First-principles data

Formula; Symmetry; System; Theory; Calculated electronic band gap [eV]
Nb3TaTiMo2; R3m, rhombohedral; 1 + 1 superlattice; HISS; 0.00